{"formula": "half-Heusler ZrCoSb", "xc": "r²SCAN + spin-orbit coupling", "spin-orbit-induced spin splitting in the valence band [meV]": 0.00, "valence-band spin-splitting coefficient α [eV Å]": 0.08, "conduction-band spin splitting [meV]": 4, "conduction band spin splitting parameter α_c [eV Å]": 0.11}
{"formula": "rubidium thallium gold selenide (RbTlAu2Se2)", "sg": "Amm2, no. 38", "xc": "r²SCAN + spin-orbit coupling", "spin-orbit-induced spin splitting in the valence band [meV]": 0.00, "conduction-band spin splitting [meV]": 150, "conduction band spin splitting parameter α_c [eV Å]": 0.92}
{"formula": "Na6W6O19(SeO3)2", "sg": "C2, no. 5", "xc": "r²SCAN + spin-orbit coupling", "spin-orbit-induced spin splitting in the valence band [meV]": 3, "conduction-band spin splitting [meV]": 6}
{"formula": "bismuth indium sulfide (BiInS2)", "sg": "P2_1/m, no. 11", "xc": "r²SCAN + spin-orbit coupling", "spin-orbit-induced spin splitting in the valence band [meV]": 0.00, "valence-band spin-splitting coefficient α [eV Å]": 0.00, "conduction-band spin splitting [meV]": 0.00, "conduction band spin splitting parameter α_c [eV Å]": 0.00}